## Co2 Nb1 Te6 (C2/m)
r2SCAN+rVV10 results
calculated electronic band gap: 0.00 eV

## Ba5Ti4Ge(BO3)10 (R-3)
r2SCAN+rVV10 results
E_f: -3.00 eV/atom

## Bi1 O6 Pt1 Ti1 (C2)
r2SCAN+rVV10 results
E_f: -1.72 eV/atom

## Bi2 Ca3 O1 (Cmcm), (150) slab
r2SCAN+rVV10 results
work function: 3.80 eV

## Cd8 Se1 Te7 (F-43m), (110) slab
r2SCAN+rVV10 results
surface energy: 0.38 J/m²

## Ag1 Ca3 O4 (Pm-3m)
DFT (r2SCAN) results
atomic volume: 13.3 Å^3/atom

## Ag2 In1 O6 Sb1 (Cccm)
r2SCAN+rVV10 results
atomic volume: 12.8 Å^3/atom

## CoB2O4 (cobalt metaborate) (C2/c)
r2SCAN+U results
calculated electronic band gap: 3.15 eV

## Mn7 Rh8 Sb1 (Pm-3m)
r2SCAN+rVV10 results
E_f: -0.48 eV/atom

## Cd2 I2 Se1 (I-4m2)
r2SCAN+D4 results
G-modulus: 7 GPa
Young's modulus of elasticity: 19 GPa

## Zn2SiO4 (zinc orthosilicate) (P4_122)
DFT (r2SCAN) results
bulk modulus B_0: 205 GPa

## Y2Ge (Cmcm)
DFT (r2SCAN) results
remark: the magnetic order is undecided
net spin moment: 0.03 μB/atom

## Ti2Fe3Co4Si3 (P-3m1)
DFT (r2SCAN) results
ρ_calc: 7.14 g/cm3
E_compound − E_competing phases: 35 meV per atom
E_coh: 5.20 eV/atom
DOS at the Fermi level: 0.27 per eV per atom

## Br1 In3 Te4 (Cc)
r2SCAN+rVV10 results
ρ_calc: 5.34 g/cm3
E_compound − E_competing phases: 11 meV per atom
E_coh: 2.94 eV/atom

## Zr3NbC4 (R-3m)
DFT (r2SCAN) results
ρ_calc: 6.85 g/cm3
E_compound − E_competing phases: 7 meV per atom
E_coh: 7.67 eV/atom
DOS at the Fermi level: 0.25 per eV per atom

## B4 Fe5 Mn3 (Cmmm)
DFT (r2SCAN) results
E_f: -0.23 eV/atom

## C5 Cr1 Nb5 (Cm)
DFT (r2SCAN) results
largest atom-resolved magnetic moment: 2.07 Bohr magnetons
saturation magnetisation μ_0M_s: 0.00 T
magnitude of the spin polarization at the Fermi level: 0.00 %
energy of the lowest non-ferromagnetic order relative to the ferromagnetic state: -9 meV per magnetic atom

## Hf1 In1 S5 Sb1 (P2_1/m)
r2SCAN+rVV10 results
E_f: -1.00 eV/atom

## Cu3 Ga1 O12 Tc3 Y1 (R-3)
r2SCAN+U results
stabilization energy of the most stable spin configuration found, collinear or not, relative to the trial's own configuration: 10.2 meV per magnetic atom
noncollinear stabilization energy with the crystal structure held fixed: 7.3 meV per magnetic atom
spin-spin angle θ_ij of the nearest noncollinear pair: 130 °
stabilisation energy of non-collinear magnetic order with respect to the lowest-energy collinear order: 10.2 meV per magnetic atom
energy gain of noncoplanar order over the lowest coplanar or collinear state: 0.0 meV per magnetic atom
magnetisation μ₀M with spins free to rotate: 0.15 T

## Cu1 Mn2 (I4/mmm)
the RPA on formation and cohesion (on r2SCAN's orbitals) results
cohesive energy E_coh from ACFDT-RPA: 2.85 eV/atom

## Au1 Cr1 Ge1 Te5 (Pm)
r2SCAN+rVV10 results
net spin moment: 0.00 μB/atom

## Mo3 W1 (Fm-3m)
DFT (r2SCAN) results
ρ_calc: 12.47 g/cm3
E_compound − E_competing phases: 1 meV per atom
E_coh: 6.22 eV/atom
DOS at the Fermi level: 0.53 per eV per atom

## B2 N5 Nb11 (Pmn2_1)
DFT (PBEsol) results
bulk modulus B_0: 271 GPa

## Fe4 O11 Ru2 (Cc)
r2SCAN+U results
ρ_calc: 5.69 g/cm3
E_compound − E_competing phases: 39 meV per atom

## Al1 Fe3 Ga1 (R-3m), (01-12) slab
DFT (r2SCAN) results
remark: perhaps lowered by a distortion
surface energy: 1.68 J/m²

## MgGe2Se5 (P2221)
r2SCAN+rVV10 results
ρ_calc: 4.36 g/cm3
E_compound − E_competing phases: 25 meV per atom
E_coh: 3.51 eV/atom

## F1 Nb1 O4 Se1 (P2_12_12_1)
r2SCAN+rVV10 results
net spin moment: 0.00 μB/atom

## In1 O4 Rh1 Sr1 (P6_3mc)
DFT (r2SCAN) results
atomic volume: 13.4 Å^3/atom

## Ti6VFe5N2 (R-3m), (10-14) surface
DFT (r2SCAN) results
surface energy: 2.53 J/m²

## LiAg2VO4 (P2/c)
DFT (r2SCAN) results
E_f: -1.66 eV/atom

## FeSnSe2O6 (P-1)
r2SCAN+U+rVV10 results
E_f: -1.28 eV/atom

## Ni3 Pd6 Sb1 (P4/nmm)
DFT (r2SCAN) results
atomic volume: 14.3 Å^3/atom